Calculated properties

- La2Pt3Si (P-1): r2SCAN meta-GGA energy of formation -1.21 eV per atom
- monoclinic LuO2H (P21/m): HSE06 hybrid DFT energy of formation -2.71 eV per atom
- rhombohedral MnCo3O4 (R-3m): r2SCAN+U energy of formation -1.41 eV per atom
- monoclinic Ni2BiLaO6 (C2/m): r2SCAN+rVV10 energy of formation -1.74 eV per atom
- orthorhombic HgBa2As2 (Cmc21): r2SCAN+rVV10 energy of formation -1.09 eV per atom
- orthorhombic IrY2Ge6 (Amm2): r2SCAN meta-GGA energy of formation -0.52 eV per atom
- Zr3TiRh2 (Fmm2): r2SCAN meta-GGA energy of formation -0.54 eV per atom
- trigonal PaLuCeO6 (P-3m1): r2SCAN+U energy of formation -3.84 eV per atom